Compound  Space group  Case  Functional  Remark  Result
Cu2 F6 La1  C2/m, monoclinic  -  HISS  -  density of electronic states g(E) within roughly 0.2 eV on either side of the Fermi level 0.197 states/eV per atom; DOS spin polarization near EF -100 %; largest single-site spin moment (m_max) 0.447 μ_B
Cu3 Na1 S2 Se1 Te1 Zr1  Cm, monoclinic  -  LDA  -  formation energy -0.74 eV atom⁻¹
NbIr2Rh  P4/mmm  neutral Ir-on-Nb antisite, 32-atom cell  PBEsol  -  density of electronic states g(E) within roughly 0.4 eV on either side of the Fermi level 0.652 states/eV per atom
Cu1 La1 Mg1 Zn1  F-43m, cubic  neutral Cu-on-Mg antisite defect, 32-atom cell, chemical potentials of the pure elements  r2SCAN  -  formation enthalpy 1.12 eV
PdCo3SiGe3  Cm  Pt substituting for Pd, 1 in 4  TM  doubtful: it includes the strain energy of another functional's geometry  energy of substitution -0.09 eV
TaNb2W8  C2/m  (001) surface, 13.7 Å film  N12  -  electron work function 3.56 eV
C14 NbMn2  -  neutral vacant Mn site (site 1 of 2), 36-atom supercell, Nb-rich conditions  PBEsol  -  formation enthalpy 2.37 eV
Nb7 V1  I4/mmm, tetragonal  -  r2SCAN+rVV10  -  density of electronic states g(E) within roughly 0.4 eV on either side of the Fermi level 1.404 states/eV per atom
Ag1 Ca1 Te3 Y1  Cmcm, orthorhombic  -  r2SCAN  -  CBM effective mass 0.72 m_0
CrPd4  I4/m  (001) surface, 3.9 Å film  MS1  not the ground state  density of electronic states g(E) within roughly 0.2 eV on either side of the Fermi level 1.115 states/eV per atom; DOS spin polarization near EF 60.35 %; largest single-site spin moment (m_max) 3.539 μ_B
Al2 Ta3 W3  Pmm2, orthorhombic  -  MS1  -  average volume per atom 16.1 Å3/atom
Au1 Ca2 Ge2  C2/m, monoclinic  -  PBEsol  -  formation energy -0.74 eV atom⁻¹
Ge2 Mg1 O6 Sn1  R3, rhombohedral  Bi incorporated on the Ge sublattice (site 2 of 2), substituted fraction x = 1/8  SevenNet-l3i5 (machine-learned potential)  -  energy of substitution 2.61 eV
As1 Au2 Rb1 S4  I222, orthorhombic  -  HSE06  -  computed minimum vertical band gap 2.487 eV; mh* (harmonic average over directions) 0.780 m_0
Ta4Ir4Al7Pb  C2/m  far pair  MS-B86bl  -  density of electronic states g(E) within roughly 0.4 eV on either side of the Fermi level 0.354 states/eV per atom
K1 Li1 O2 Zn1  C2/m, monoclinic  Fe incorporated on the Zn sublattice, substituted fraction x = 1/6  r2SCAN+rVV10  -  energy of substitution 0.93 eV
Sc4PdAg3  P4/mmm  (110) surface, 9.4 Å film  PBEsol  -  surface energy σ 1.28 J m-2
Ir1 La8 Pt5  I-4, tetragonal  Hf incorporated on the La sublattice (next to 3 Pt), 6.25% Hf doping  r2SCAN+rVV10  -  density of electronic states g(E) within roughly 0.4 eV on either side of the Fermi level 0.784 states/eV per atom
YRh5SnP2  P4/mmm  Si substituting for Sn, 1 in 4  r2SCAN+SOC  -  energy of substitution 0.42 eV
Al2 Ga3 N2 P1 Sb2  Cm, monoclinic  -  LDA  -  density of electronic states g(E) within roughly 0.4 eV on either side of the Fermi level 0.166 states/eV per atom
Pt3 S2 Se6 V1  -  Rh incorporated on the Pt sublattice (site 3 of 3) in a sheet, 11.1% Rh doping  PBEsol  -  E_vac − E_VBM 5.09 eV
L21 ScAg2In  -  Cu incorporated on the Ag sublattice, substituted fraction x = 1/16  r2SCAN+SOC  -  density of electronic states g(E) within roughly 0.4 eV on either side of the Fermi level 0.368 states/eV per atom
Ag2 Al1 Cu3  -  (001) thin film, film thickness ~13 Å, plane indexed on the ordered lattice, Pt replacing the outermost Ag atoms  HSE06  -  density of electronic states g(E) within roughly 0.2 eV on either side of the Fermi level 0.256 states/eV per atom
S1 Se1 Si4 Te2 Zr4  I4mm, tetragonal  -  PET-OMat-S (machine-learned potential)  -  formation energy -0.96 eV atom⁻¹